Calculated properties

Compound & Space group & System & Method & Remark & Result \\
\hline
hydroxylated (-111) surface of monoclinic ZrO$_2$ with 4.5 bridging OH groups per nm² & - & N atom (in C2H6NZr; bonded to 2 C and Zr) of the adsorbed product of the step O-H* + (O)2Zr(NMe2)2* → (O)3Zr(NMe2)* + HNMe2 (earlier: Zr(NMe2)4 binds at O-H and loses NMe2 as HNMe2, then the grafted group loses NMe2 as HNMe2 to another O-H), areal coverage of 0.75 per square nanometer & r2SCAN on r2SCAN+rVV10 geometries & the product may have lower forms & ground-state Bader charge of N -1.33 e; Bader charge of N with the core hole (hole charge included) -1.21 e; screening electrons gained by the adsorbate with the core hole (Bader count, which overstates charge transfer) 0.26 \\
ordered Hf$_{0.5}$Zr$_{0.5}$O$_2$ & Pc, No. 7 & (Al$_{Hf}$–Y$_{Hf}$) defect complex, polar orthorhombic phase, Hf and Zr in alternate (001) planes, charge -1, spin 1/2, about C1 symmetry, nucleus: Al with 6 O at 1.90 to 2.01 Å, part of the defect, 1.9 Å from the atom with the most spin & hybrid DFT (HSE06) & this charge is never the stable one & ²⁷Al quadrupolar coupling constant -4.09 MHz; nuclear quadrupole coupling asymmetry η 0.75; Voronoi spin population of the atom -0.010 electrons; site-projected net spin of s character (PAW sphere) -0.003 electrons; p-projected spin magnetization within the atom's PAW sphere -0.005 electrons; d-projected spin magnetization within the atom's PAW sphere -0.001 electrons \\
gaseous Ni(MeCp) & - & name: (methylcyclopentadienyl)nickel & G0W0@ωB97X-D3(BJ)//ωB97X-D3(BJ) & not checked against measurements & vertical ionization energy from occupied level 13 (counted from the HOMO, degenerate levels as one) 10.4 eV; vertical ionization energy from occupied level 14 (counted from the HOMO, degenerate levels as one) 12.1 eV; vertical ionization energy from occupied level 15 (counted from the HOMO, degenerate levels as one) 12.4 eV; vertical ionization energy from occupied level 16 (counted from the HOMO, degenerate levels as one) 12.6 eV; vertical ionization energy from occupied level 17 (counted from the HOMO, degenerate levels as one) 13.0 eV; vertical ionization energy from occupied level 18 (counted from the HOMO, degenerate levels as one) 13.0 eV \\
H/Si(100)-(2×1) (1 ML, one H per dimer atom) & - & Co atom (in C2HCoO2; bonded to H and 2 C, and to 3 Si of the surface) of the adsorbed product of the step Si-H* + CoCp(CO)2 → Si-Co(CO)2* + CpH, areal coverage of 0.85 per square nanometer & r2SCAN on r2SCAN+rVV10 geometries & the product may have lower forms & ground-state Bader charge of Co 0.04 e; Bader charge of Co with the core hole (hole charge included) 0.02 e; screening electrons gained by the adsorbate with the core hole (Bader count, which overstates charge transfer) 0.60 \\
O3≡Si• + CH$_3$ near the polar-face SiO$_2$/4H-SiC interface & - & 4.6 Å into the amorphous SiO$_2$ from interface 1, the Si face (0001) of 4H-SiC against SiO$_2$ & HISS & one site in one model; shallow levels aren't counted; a lower structure may be missing & charge state of lowest formation energy for E$_F$ from E$_v$ to E$_c$ of 4H-SiC 0.00 e \\
the reaction Rh(Me-amd)(CO)2* → Rh(CO)2* + Me-amd* on Rh(111) precovered with 23.5 B per nm² & - & 1.57 nm² cell, Me-amd: N,N'-dimethylacetamidinate & harmonic transition-state theory on optB88-vdW//rev-vdW-DF2 & the same calculation in rev-vdW-DF2 missed its lab check on clean surfaces' barriers; the layer has a lower arrangement that the search missed; the surface itself rearranges; the search may have missed a lower arrangement of the layer; DFT didn't follow the whole path; may be too fast, as any rise to the separated fragments isn't counted & log10 γ at 300 °C, γ = reaction probability per gas-surface collision 0.0 \\
rutile GeO2 & P42/mnm & Os on Ge's site, charge +2, atom: O with 1 Os at 1.87 Å and 2 Ge at 1.98 Å, 1.9 Å from the defect & r2SCAN ΔSCF & such values missed their lab check & initial-state O 1s binding-energy shift with respect to the pristine crystal 2.05 eV \\
one adsorbed F atom on an V(110) substrate & - & - & r2SCAN+rVV10 & this method missed its lab check on barriers; the slab's magnetism may be an artefact & adatom migration barrier for hopping in the most favorable direction 0.274 eV \\
interstitial Rh in a-SiCN:H with 21 at.% H & - & charge state -1, E$_F$ at midgap, averaged over the lowest-energy site of each cell & PBEsol on r2SCAN geometries & not checked against measurements; the glass is a bond-switching model; the guest binds to a flaw of the glass in some cells & dissolution energy relative to bulk Rh -0.60 eV; solution energy relative to a free Rh atom -7.28 eV \\
perovskite SrTiO3 with 2 Er for Ti and 1 O vacancy in 8 formula units & - & lowest arrangement found, stress-free, space group P1 & DD-PBE0 on r2SCAN+rVV10 geometries & not checked against measurements; 4f levels left out & calculated electronic band gap 4.8 eV \\
amorphous hydrogenated silicon-rich nitride (SiN:H) with 13 atomic percent hydrogen (simulation cell Si$_{52}$N$_{56}$H$_{16}$) & - & reaction Si-Si + H2 → Si-H + H-Si of one molecule with one Si-Si bond, at one 2.37 Å bond picked as typical, with the attacked Si bonded to 1 H, 2 N and 1 Si, and the leaving Si to 2 N and 2 Si at angles of 105°, 115° and 124° to the bond, in the product & r2SCAN+rVV10 & the glass is a bond-switching model & separation between the attacked Si and the departing Si 3.84 Å; Si···H separation of the attacked centre and the guest molecule's attacking atom 1.46 Å; internuclear distance r between the attacking and transferred H atoms of the molecule 2.40 Å; interatomic distance between the departing Si and the migrating H 1.45 Å \\
alpha-Al$_2$O$_3$ & R-3c, No. 167 & (La$_{Al}$–Mg$_{Al}$) defect complex, charge 0, spin 1/2, about C1 symmetry, nucleus: Al with 6 O at 1.85 to 1.97 Å, 1.86 Å from the atom with the most spin & r2SCAN on HSE06 geometries & the isotropic part lacks core polarization & a$_{iso}$(²⁷Al) -10.8 MHz; axial part b of the aluminum-27 hyperfine interaction (A∥ = A$_{iso}$ + 2b) 0.62 MHz \\